DFT results

We ran r²SCAN+U on Li2NiO2F (C2/m) and found that its largest atom-resolved magnetic moment is 0.97 Bohr magnetons, its spontaneous magnetization is 0.00 T and its energy by which FM order is favored over the best competing order is -6 meV per magnetic atom. When VReNi3Si (R3m) is calculated with r²SCAN, the largest atom-resolved magnetic moment is 0.34 Bohr magnetons, the spontaneous magnetization is 0.20 T, the absolute spin polarisation at the Fermi level is 3 % and the energy by which FM order is favored over the best competing order is 1 meV per magnetic atom.